Calculated properties

Compound & Space group & System & Theory & Remark & Binding energy Eb of the defect pair (negative for attraction) [eV] \\
\hline
Zr15C10N2O3 & P-1, No. 2 & widely separated impurity pair & BLYP & doubtful: it includes the strain energy of another functional's geometry & -0.047 \\
Pd6Se7Cl & Pm, No. 6 & widely separated impurity pair & vdW-DF3-opt2 & doubtful: it includes the strain energy of another functional's geometry & -0.051 \\